Simulation summary

## clean Cu(111), reaction CH3S* + H2 → MeSH + H* at a full inhibitor layer of methanethiol (bound by MeSH → CH3S* + ½ H2; 6.1 per nm²), 1.48 nm² surface unit cell
r2SCAN+rVV10 results
remark: this method missed its lab check on layers' densities and losses
ΔE_rxn (separated reactants → adsorbed products): 0.49 eV
E(separated products) − E(separated reactants): 1.16 eV
overall reaction energy, separated reactants to separated products (annealed surface): 0.91 eV
ΔE_des (gaseous product): 0.67 eV

## gaseous SI, name: sulfur monoiodide
ωB97M-V without VV10//ωB97X-D3(BJ) results
electric dipole moment: 0.99 D

## bare Si(001) slab with the (2×1) reconstruction, band of the symmetric stretch of H bonded to two Si (one mode per cell) at the reacting site after the step Si2H6(g) → Si2H5* + H* (at the two atoms of one dimer (bare Si and bare Ge)), 2.4 nm² supercell
rev-vdW-DF2 results
remark: not checked against measurements; the product may have lower forms
infrared intensity per cell for polarization perpendicular to the surface: 12 km/mol

## amorphous InGaZnO4 of low density (5.24 g/cm³), metal with a share of the trapped electrons at an O vacancy (charge 0)
r²SCAN results
remark: such values missed their lab check, which had only other elements; a learned potential made the glass; some sites include a lasting rearrangement of the glass
¹¹⁵In C_Q magnitude (mean of 19 In sites): 329 MHz
min abs(C_Q) for ¹¹⁵In over 19 sites where that atom is In: 183 MHz
magnitude of the ¹¹⁵In NQCC C_Q, highest of 19 In-occupied sites: 515 MHz
1σ dispersion in the magnitude of C_Q (e²qQ/h) for ¹¹⁵In over 19 indium sites: 82 MHz
absolute value of C_Q(¹¹⁵In), averaged over the 9 sites with 3-fold oxygen coordination: 360 MHz
absolute value of C_Q(¹¹⁵In), averaged over the 9 sites with 4-fold oxygen coordination: 278 MHz

## bare W(110), reaction C2H3O2* → CH3* + CO2 at a full inhibitor layer of acetic acid (bound by AcOH → C2H3O2* + ½ H2; 7.4 per nm²), 1.48 nm² cell
rev-vdW-DF2//r2SCAN+rVV10 results
remark: r2SCAN+rVV10 missed its lab check on layers' densities and losses; a higher saddle may lie on the way
ΔE‡: 3.22 eV

## Hf2PdSb3 in P-4m2, No. 115, at the r2SCAN equilibrium geometry
r2SCAN + spin-orbit coupling results
Sharvin conductance per unit area through the (001) plane: 0.166 ×10¹⁵ S/m²
Sharvin conductance per unit area through the (100) plane: 0.436 ×10¹⁵ S/m²
Sharvin conductance per unit area through the (110) plane: 0.386 ×10¹⁵ S/m²
Sharvin conductance per unit area through the (101) plane: 0.408 ×10¹⁵ S/m²
Sharvin conductance per unit area through the (111) plane: 0.375 ×10¹⁵ S/m²

## amorphous In-Ga-Zn oxide (In:Ga:Zn = 1:1:2), O atom (neighbours Ga at 1.91 Å (which has 4 O), Zn at 2.01 Å (4 O), Zn at 2.06 Å (3 O), In at 2.19 Å (4 O); 2.62 Å from the defect) at an O vacancy holding one H (charge +1; as H on metal; the missing O was bonded to 2 In and 2 Zn; nearest metals Zn at 1.8 Å, In at 2.1 Å, In at 2.3 Å, Zn at 2.5 Å and In at 3.1 Å)
LAK on r2SCAN geometries results
remark: such values missed their lab check; a learned potential made the glass
NQCC C_Q for ¹⁷O: -3.29 MHz
EFG asymmetry parameter η: 0.11

## the aqueous cleavage of the Ge-H bond of Ge(GeH3)2F-H (a cluster model of germanium) by HF2⁻, 3 further explicit waters, etchant at 1 mol/L, an alternative to the lowest path found, direct path with no adduct
ωB97M-V/C-PCM//B3LYP-D4 results
remark: this method missed its lab check; ωB97M-V's barriers for Ge and SiGe are far above those from measured etch rates
effective activation Gibbs energy at 25 °C (maximum rise above the lowest preceding minimum, reactants included): 128.8 kJ mol⁻¹

## surface-fluorinated monoclinic ZrO2(-111) (F coverage: 18.0 atoms/nm²), reaction Zr(acac)* + 3 F* → Zr vacancy + ZrF3(acac)(g) at a top Zr atom (originally bonded to already come out onto the surface, 6.4 Å from its site, and has 6 F), surface: rebuilt, cell area: 1.33 nm²
r2SCAN+rVV10 results
remark: not checked against measurements; includes a rearrangement of the surface; the surface has many rebuilt forms, and lower ones may exist; the surface is metastable, as it has a lower form
E_des of the etch product: 3.19 eV

## Ni2B in I4/mcm, No. 140
r2SCAN+rVV10//rev-vdW-DF2 results
remark: not checked against measurements
Δ_fG at T = 200 °C within the harmonic approximation: -0.315 eV atom⁻¹
Δ_fG at T = 300 °C within the harmonic approximation: -0.318 eV atom⁻¹
Δ_fG at T = 400 °C within the harmonic approximation: -0.321 eV atom⁻¹

## hydroxylated wurtzite ZnO(0001) with a bridging OH density of 5.6 × 10¹⁴ cm⁻², surface Zn atom (bonded to 3 O, and to C of the adsorbate; 1.0 Å below the adsorbate-free surface's top heavy atom) beside reacted InMe3 (split into C2H6In (on O) and CH3 (on Zn)), at a coverage of 0.92/nm²
PBEsol ΔSCF on r2SCAN+rVV10 geometries results
remark: its lab check passed, but had no case like this; the slab has an unscreened polarization field; the slab's own field lowers the top's lines by roughly 0.2 eV against the substrate's; other products may be lower
Zn 2p3/2 binding energy shift relative to the substrate peak: -0.07 eV

## the gas-phase reaction RuCpI(CO)2 → RuCpI(CO) + CO
a collision-limit estimate on ωB97M(2)//PBE0-D3(BJ) results
remark: not checked against measurements
log10 of an upper bound on the high-pressure rate constant in s⁻¹ at 200 °C: -0.6
log10 of an upper bound on the high-pressure rate constant in s⁻¹ at 300 °C: 2.7
log10 of an upper bound on the high-pressure rate constant in s⁻¹ at 400 °C: 5.0

## bare Ru(0001), reaction RuO4 → RuO3* + O* at a full inhibitor layer of hexafluoroacetylacetone (enol) (bound by Hhfac → C5HO2F6* + ½ H2; 2.5 per nm²), less one molecule per cell,, 1.57 nm² cell
r2SCAN+rVV10 results
remark: not checked against measurements; the inhibitors move aside, over an unknown barrier
ΔE_rxn (separated reactants → adsorbed products): -5.17 eV

## OH⁺ + RuCl3 + 2e⁻ fragmentation channel of gas-phase RuCl3(OH) under electron impact
B2GP-PLYP-D3(BJ)//ωB97X-D3(BJ) results
remark: not checked against measurements
thermochemical threshold at 0 K: 15.70 eV

## amorphous HfO2 surface with an OH density of 6.7 nm⁻², tetrakis(ethylmethylamido)hafnium adsorbed on a full inhibitor layer of trimethoxy(propyl)silane (bound by Si(nPr)(OMe)3 + H* → SiC5H13O2* + CH4O; 2.5 per nm²), at a gas pressure of 10 Pa, in a 1.19 nm² simulation cell
transition-state theory on HSE06-D3(BJ)//r2SCAN+rVV10 results
remark: not checked against measurements; one patch of a glass that a learned potential made; with estimated vibrations
log10(equilibrium coverage) of the molecularly adsorbed species at 250 °C, as a fraction of sites and with reactions neglected: -9.8

## w-Al0.67Sc0.33N:(Si,C) with Si substituting 8.33% of cations and C substituting 8.33% of anions, cell and ions relaxed to zero stress, single Al28Sc16Si4C4N44 SQS cell
HSE results
remark: the same calculation in r2SCAN+rVV10 missed its lab check
electromechanical coupling factor kt²: 22.8 %

## self-trapped holes (a peroxide at charge +2) in amorphous In-Ga-Zn oxide (In:Ga:Zn = 3:2:1), on atoms within a few Å of an O site at the top of the valence band, originally bonded to In at 2.01 Å, In at 2.04 Å, In at 2.11 Å, Fermi level at the conduction band minimum, against the perfect film
HSE results
remark: a learned potential made the glass; not checked against measurements, and a related check on crystals missed; one site in one model
charged-state formation energy (q = +2): 2.73 eV

## Al–C2H5 bond cleavage in Al(Me-amd)(C2H5)* to give Al(Me-amd)* and C2H5* on the Al/Co-terminated (110) surface of CoAl, Me-amd: N,N'-dimethylacetamidinate
rev-vdW-DF2 results
d(Al–C) at the transition state for the bond being cleaved: 2.53 Å
magnitude of the imaginary vibrational wavenumber at the saddle point, slab kept rigid: 115 cm^-1
net Bader charge of the adsorbate at the transition state: 0.63 e
ΔE_ZPE‡ for the forward reaction: -0.04 eV

## transition structure of the gas-phase Al(CH3)3 + Si(OH)(OSiH3)3 → Al(OSi(OSiH3)3)(CH3)2 + CH4 reaction, singlet path; second reactant: a molecular model of a lone silanol; surface modeled: silica
ωB97X-D3(BJ) results
absolute value of the imaginary frequency: 1089 cm^-1
bond length d_Al–H of the additional bond between the two reacting species: 1.82 Å
Al-H Mayer bond order (extra bond between the reactants): 0.14
Hirshfeld group charge Q of the atoms originating from the first reactant: -0.02 e

## ZnO (P63mc) with In on 6.25% of the Zn sites (2.6×10²¹ cm⁻³), periodic array of neutral dopants, at the undoped r2SCAN lattice
r²SCAN results
remark: not checked against measurements
mean linear strain ε_lin if the fixed-cell constraint were released: 0.880 %
relative change in lattice parameter c on relaxing the cell: 0.964 %
basal-plane strain upon cell relaxation: 0.838 %
ratio of linear lattice strain to dopant concentration, ε/N: 3.33 Å³
calculated band gap change due to dopant-induced lattice strain alone: -0.041 eV

## MnP-type NiSi(010) / 4 atomic planes of hcp Ru(0001) / MnP-type NiSi(010) junction, layers given from bottom to top, coincidence supercell of 3:13:3 surface cells, strain ≤ 2.8%, close-packed directions rotated by 3° then 3° from one crystal to the next
LAK + Landauer transport results
remark: the same calculation in r2SCAN missed its lab check on sharp joins of pure metals; an idealized interface; a lower structure may exist
resistance-area product: 3.01 fΩ m²
mean reflection coefficient for electrons: 62.1 %
Landauer conductance divided by cross-sectional area: 0.2061 ×10¹⁵ S/m²

## porous organosilicate glass (SiCOH) with a CH3:Si ratio of 2:3 (Si27C18O45H54 model), reaction Si-O + HF → Si-F + H-O of one molecule with one Si-O bond, product state for one representative 1.62 Å bond, attacked Si coordinated to 3 O and 1 C, leaving O coordinated to 2 Si at 141° to that bond
r2SCAN+rVV10 results
remark: the glass is a bond-switching model
leaving-group distance d(Si–O_lg) at the attacked Si: 3.32 Å
distance of the molecule's fluorine atom from the attacked silicon atom: 1.59 Å
distance of the transferred hydrogen atom from the molecule's fluorine atom: 2.57 Å
leaving O–transferred H separation: 0.97 Å

## dried a-SiO2 with strained, exposed Si atoms and 1.4 free OH groups per nm², surface Si atom (bonded to 3 O, and to C of the adsorbate; 1.4 Å below the adsorbate-free surface's top heavy atom) beside reacted InMe3 (split into C2H6In (on O) and CH3 (on Si)), at a coverage of 0.69/nm²
HSE06 ΔSCF on r2SCAN+rVV10 geometries results
remark: its lab check passed, but had no case like this; one small patch, and a learned potential made the glass; the surface is metastable, as it has a lower form; other products may be lower
Si 2p3/2 binding energy (referenced to the vacuum level of the adsorbate-free surface, calibrated to one measured line): 108.50 eV
Si 2p3/2 binding energy shift relative to the substrate peak: -0.35 eV

## o-Hf0.5Zr0.5O2(100) on a-SiO2, Hf atom (bonded to 7 O at 2.09 to 2.21 Å and 1 H at 2.46 Å; bonded to the added H; 4.0 Å into the orthorhombic Hf0.5Zr0.5O2 from the interface) at interstitial H (charge -1; 3.4 Å into the orthorhombic Hf0.5Zr0.5O2 from the interface) in a stack
PBEsol ΔSCF on HSE06 geometries results
remark: atoms' shifts narrowly missed their lab check; one small model of the interface; the alloy is an ordered stand-in; the frozen core made Hf's shifts 21% too large in test molecules
core-level Hf 4f binding-energy shift (relative to the mean line inside the orthorhombic Hf0.5Zr0.5O2 without the defect): -0.23 eV
initial-state part of the Hf 4f shift (relative to the mean line inside the orthorhombic Hf0.5Zr0.5O2 without the defect): -0.20 eV
final-state contribution to the Hf 4f core-level shift relative to the average line inside defect-free orthorhombic Hf0.5Zr0.5O2: -0.03 eV

## HfCl⁻ + Br dissociation channel of electron attachment to an isolated HfClBr molecule
CCSD(T)//ωB97X-D3(BJ) results
remark: not checked against measurements
thermochemical threshold at 0 K: 4.08 eV

## pristine RuAl(110), intact adsorbed benzotriazole, at a coverage of 1.00/nm²
r2SCAN on r2SCAN+rVV10 geometries results
post-adsorption work function φ: 3.95 eV

## TiSi2 in Fddd, No. 70, S trapped at a vacancy of Si, 5 Ti and 7 Si around the sulfur atom
r²SCAN results
energy quantum of the softest of the three localised sulfur vibrations with the host held fixed: 29 meV
second-lowest of the three local vibrational mode energies of S (host atoms fixed): 29 meV
ħω_max of the three S modes (fixed host): 36 meV

## I–Lu pair (neutral atoms, isolated), for the lowest-energy unrestricted determinant found
scalar-relativistic PBE0 results
remark: unlike r2SCAN's
net number of unpaired electrons at 0.4 Å: 2
net number of unpaired electrons at 1 Å: 0.00
net number of unpaired electrons at 1.2 Å: 2
net number of unpaired electrons at 1.3 Å: 2
net number of unpaired electrons at 1.6 Å: 0.00

## 4H-SiC, defect pair of a substitutional Ga impurity at the Si site and the H interstitial, 4H polytype, charge 0, C1 symmetry, local vibrational mode: the 2nd highest of 3, a bend or wag of H across its bond to C
r²SCAN results
KE(defect H)/KE(mode): 0.89
fraction of the mode's kinetic energy on a C atom 1.10 Å from the defect's H atom: 0.09
angle of the mode eigenvector to the crystallographic c axis at the defect's hydrogen atom: 49 deg

## SrGaSn in P63/mmc, No. 194, at the r2SCAN equilibrium geometry
GGA-PBEsol results
Sharvin conductance per unit area through the (0001) plane: 0.158 ×10¹⁵ S/m²
Sharvin conductance per unit area through the (10-10) plane: 0.108 ×10¹⁵ S/m²
Sharvin conductance per unit area through the (11-20) plane: 0.108 ×10¹⁵ S/m²
Sharvin conductance per unit area through the (10-11) plane: 0.113 ×10¹⁵ S/m²

## interstitial F in a non-crystalline In-Ga-Zn mixed oxide (In:Ga:Zn = 2:3:1 by moles of metal), fluoride site at q = -1, bond lengths F–Zn 1.99 Å and F–In 2.22 Å, E_F at the CBM, referenced to ½F2
HSE06 (relaxed in HSE06) results
remark: a learned potential made the glass; not checked against measurements; one site in one model
charged-state formation energy (q = -1): -3.11 eV

## Zr-doped InGaZnO4 (R3m, 11.1% of Zn sites substituted, 1.4×10²¹ cm⁻³), crystal with separate Ga and Zn layers, neutral dopants in a periodic supercell, undoped r2SCAN lattice parameters, without SOC
r²SCAN results
remark: not checked against measurements
v_doped/v_undoped (band velocity at the Fermi surface, supercell folding corrected): 1
Fermi-surface spectral weight of the unfolded band: 96 %
projection of the band onto Zr atoms at the Fermi surface: 0.9 %
contribution of the replaced host atom to the band at the Fermi surface before doping: 1.1 %